## the reaction CH2N* → HCN* + H* on Al-terminated θ-CuAl2(001) precovered with 8.2 N per nm², 1.46 nm² cell
optB88-vdW//rev-vdW-DF2 results
remark: the same calculation in rev-vdW-DF2 missed its lab check on clean surfaces' barriers; the layer has a lower arrangement that the search missed; the surface itself rearranges; the layer rearranges into a higher form than its reference, and a lower one may exist; the search may have missed a lower arrangement of the layer; may include a further rebuilding of the surface
ΔE$_{TS}$ relative to the clean surface (gas-phase reference for both): -0.58 eV

## bare monoclinic HfO2(001), surface Hf atom (bonded to 6 O; 0.7 Å below the adsorbate-free surface's top heavy atom) beside intact adsorbed Mo(CO)6, coverage 0.95 per nm²
r2SCAN ΔSCF on r2SCAN+rVV10 geometries results
remark: its lab check passed, but had no case like this; the surface is metastable, as it has a lower form; a bond of the surface opens; less sure for a transition metal in a compound
Hf 4f7/2 BE shift from the substrate signal: -0.47 eV
Hf 4f7/2 XPS shift due to initial-state effects, measured from the substrate's own peak: -0.58 eV
Hf 4f7/2 XPS shift due to final-state effects, measured from the substrate's own peak: 0.11 eV

## wurtzite GaN (P6$_3$mc, no. 186), Be-Cd pair (Be$_{i}$–Cd$_{Ga}$), charge +1, C1 but nearly Cs symmetry, local vibrational mode: the 7th highest of 7, in a phonon gap
r²SCAN results
remark: its lab check passed, but had no case like this
ν$_{harm}$(¹⁵N) − ν$_{harm}$(¹⁴N) for substitution of one N at a distance of 1.60 Å from the defect Be: -6.1 1/cm

## thermal ALD of NiAl on Al-terminated NiAl(100) from Ni(dmap)2, then AlI3, then H2, doses: 10 Pa for 2 s then 100 Pa for 10 s then 100 Pa for 10 s, with 5 s purges, dmap: 1-dimethylamino-2-propoxide
a mean-field microkinetic model on RPBE//rev-vdW-DF2 (worse than guessing on published processes) results
remark: this model missed its lab check; growth from the precursor alone may be false; the precursor already loosens a ligand as it lands; the model has no sink for the precursor's carbon, so any that stays limits growth; saturation is unsure, as dense layers rebuild the surface; no growth of NiAl, with solid C favoured; that may be false, as this functional puts deposition too far uphill
net GPC (Al, 100 °C): 0.00 atoms/nm²
net GPC (Ni, 100 °C): 0.10 atoms/nm²

## F2 adsorbed on hydroxylated β-Ga2O3(010), with 5.8 terminal OH and 5.8 bridging OH per nm², coverage 0.73 per nm², reacted: split into OHF (with OH from the surface, unbound) and F (on Ga), 1 F-F bond opened
r2SCAN+rVV10 results
remark: not checked against measurements; other products may be lower
reactive adsorption energy from the gas (negative if exothermic): -2.46 eV

## amorphous oxide with a metal composition of In:Ga:Zn = 2:1:2, O atom (bonded to 1 In, 1 Ga and 1 Zn at 1.84 to 2.14 Å), defect-free, quenched sample 7
r²SCAN results
remark: such values missed their lab check; a learned potential made the glass
¹⁷O quadrupolar coupling constant C_Q: 4.26 MHz
quadrupolar asymmetry parameter η$_Q$: 0.63

## diamond(100) slab with Cl surface coverage of 11.9 atoms per square nanometre, built from the bare (2×1) surface with symmetric dimers, removal of one surface atom as CCl2(g), 1.01 nm² cell
RPBE//r2SCAN+rVV10 results
remark: not checked against measurements; an upper bound; r2SCAN+rVV10's magnetism here may be an artefact
energy cost of removal at the easiest site found, with any ligands abstracted from the surface: 2.74 eV

## zincblende SiGe, Zn substitutional on Si (Zn$_{Si}$), an ordered alloy, charge 0, spin 1, about C3v symmetry, nucleus: Zn with 4 Ge at 2.37 to 2.46 Å, part of the defect, 2.46 Å from the atom with the most spin
HSE results
remark: probably depends on the cell's size; rough, as it's sensitive to the k-mesh; the isotropic part lacks core polarization
smallest-magnitude principal value of the ⁶⁷Zn hyperfine tensor: -8.21 MHz
middle ⁶⁷Zn A-tensor principal value (ordered by magnitude): -8.21 MHz
⁶⁷Zn HFC tensor eigenvalue of greatest magnitude: -18.7 MHz

## the reaction Ta((CH3)3CN)(N(CH3)2)2(NH2)* + H* → Ta((CH3)3CN)(N(CH3)2)(NH2)* + HN(CH3)2* on N-terminated ε-TaN(10-11)
harmonic transition-state theory on rev-vdW-DF2 results
remark: this method missed its lab check on barriers
common logarithm of the rate constant of the forward reaction in s⁻¹ per site, at 200 °C and unit coverages: -6.7
common logarithm of the rate constant of the forward reaction in s⁻¹ per site, at 300 °C and unit coverages: -3.1
common logarithm of the rate constant of the forward reaction in s⁻¹ per site, at 400 °C and unit coverages: -0.5

## bare monoclinic ZrO2(001), C atom (in C5H7O2; bonded to O and 2 C; one of 2 alike) of reacted acetylacetone (enol) (split into C5H7O2 (on Zr) and H (on O)), coverage 0.93 per nm²
r2SCAN on r2SCAN+rVV10 geometries results
remark: the surface is metastable, as it has a lower form; other products may be lower; less sure, as electrons probably drifted into a level that the hole pulls down
Q$_{Bader}$ of C (final state, incl. core-hole charge): -0.41 e
adsorbate's uptake of Bader electrons in response to core ionisation (overstates the charge transfer): 0.24

## hafnon (HfSiO$_4$), W substitutional on Hf (W$_{Hf}$)
HSE results
nearest-neighbour W–O distance, charge state +2: 1.97 angstrom
off-center distance of the W dopant, charge state +2: 0.01 angstrom
nearest-neighbour W–O distance, charge state +1: 2.06 angstrom
off-center distance of the W dopant, charge state +1: 0.00 angstrom
nearest-neighbour W–O distance, charge state 0: 2.04 angstrom
off-center distance of the W dopant, charge state 0: 0.18 angstrom

## wurtzite AlN with B on 4.17% of the cation sites and Gd on 4.17% of the cation sites, stress-free, one quasi-random Al44B2Gd2N48 cell, uniform polarization reversal through the layered hexagonal structure
HSE06 on r2SCAN+rVV10 geometries results
remark: not checked against measurements
activation barrier for ferroelectric switching: 271.9 meV per formula unit

## amorphous In-Ga-Zn oxide (In:Ga:Zn = 1:2:1), In atom (with a share of the trapped electrons; neighbours O at 2.15, 2.17, 2.25 and 2.30 Å; nearest metal Ga at 2.76 Å; 2.13 Å from the defect) at an O vacancy with one H 3.9 Å away (charge -1; as H on metal; the missing O was bonded to 2 Ga and 1 Zn; the metals nearest to the vacant site are Ga at 1.3 Å, Ga at 2.1 Å, In at 2.1 Å, Ga at 3.3 Å and Ga at 3.4 Å)
HSE06 on r2SCAN geometries results
remark: such values missed their lab check, which had only other elements; a learned potential made the glass; metals trap two of the electrons, and in HSE06 such forms are almost never as stable as charge +1
¹¹⁵In quadrupolar coupling constant C_Q: 407 MHz
quadrupolar asymmetry parameter η$_Q$: 0.82

## α-cristobalite SiO$_2$(101) at a hydroxyl coverage of 4.9 nm⁻² (one OH per silanol Si), reaction O-GaMe2* + AcOH → O-GaMe(OAc)* + CH4 (co-reactant's ligand exchange; following O-H* + GaMe3 → O-GaMe2* + CH4; the grafted Ga is bonded to one O and one OH of the surface), 1.63 nm² cell
RPBE//r2SCAN+rVV10 results
remark: not checked against measurements; includes a rearrangement of the surface
energy change on reactant adsorption (adsorbed minus separated): -0.42 eV

## hydroxyl-covered MgO(111) with a starting bridging OH coverage of 13.1 nm⁻², after ligand exchange of 3.3 OH per nm² for Br, 0.92 nm² cell
r2SCAN+rVV10 results
remark: from a provisional projection
mean ICOHP of the intact Mg–O back bonds before modification, for surface Mg bonded to 1 Br of the added atoms: -1.42 eV
final-state average ICOHP of the unbroken back bonds to O of surface Mg atoms having 1 added Br neighbours: -1.43 eV

## Sc-doped wurtzite Zn$_{0.67}$Mg$_{0.33}$O with Sc on 8.33% of cation sites and charge-compensating vacancies on 4.17% of cation sites, stress-free, one quasi-random Zn26Mg16Sc4O48 cell
r2SCAN+rVV10 results
effective coordination number of oxygen: 3.8
average bond length l$_{av}$ of O: 1.973 angstrom